compound	system	functional	remark	energy of the final state relative to the neutral site alone and H2 in the gas [eV]
near-interfacial V_O in an amorphous SiO2/InGaZnO4 bilayer, both layers amorphous	6.3 Å into the amorphous InGaZnO4 from interface 2, total charge 0, reaction: the O vacancy + H2 → 2 H on its cations	r2SCAN	one path at one site in one model; the products have a lower arrangement; not checked against measurements	0.51
regular Al-O bond near the interface of Al2O3 on Al0.25Ga0.75N(0001)	1.6 Å into the amorphous Al2O3 from interface 1, the Ga face, (0001), of Al0.25Ga0.75N against Al2O3, total charge 0, reaction: Al-O + H2 → Al-H + H-O	RPBE	one path at one site in one model; the end is hardly a minimum; not checked against measurements	2.66
an O vacancy near the interface of amorphous Al2O3 on β-Ga2O3(-201)	3.3 Å into the β-Ga2O3 from interface 1, total charge 0, reaction: the O vacancy + H2 → 2 H on its cations	HISS	one path at one site in one model; not checked against measurements	0.41
near-interfacial V_O in an amorphous Al2O3/InGaZn4O7 bilayer, both layers amorphous	5.1 Å into the amorphous Al2O3 from interface 2, total charge 0, reaction: the O vacancy + H2 → 2 H on its cations	r2SCAN+rVV10	one path at one site in one model; not checked against measurements	-0.97
near-interfacial V_O in an amorphous Al2O3/InGa3Zn2O8 bilayer, both layers amorphous	1.2 Å into the amorphous Al2O3 from interface 1, total charge 0, reaction: the O vacancy + H2 → 2 H on its cations	r2SCAN+rVV10	one path at one site in one model; the products have a lower arrangement; not checked against measurements	0.28
an O vacancy near the interface of amorphous Al2O3 on amorphous InGaZnO4	6.4 Å into the amorphous InGaZnO4 from interface 1, total charge 0, reaction: the O vacancy + H2 → 2 H on its cations	RPBE	one path at one site in one model; an end point may not be fully relaxed; the path dips below its end; not checked against measurements	1.89
host Ga-O bond close to the interface of an amorphous HfO2 film on amorphous InGaZn4O7	2.1 Å into the amorphous InGaZn4O7 from interface 1, total charge 0, reaction: Ga-O + H2 → Ga-H + H-O	RPBE	one path at one site in one model; the products have a lower arrangement; not checked against measurements	1.75
an O vacancy near the interface of amorphous HfO2 on amorphous In3GaZn2O8	2.0 Å into the amorphous In3GaZn2O8 from interface 2, total charge 0, reaction: the O vacancy + H2 → 2 H on its cations	HSE06	one path at one site in one model; not checked against measurements	0.68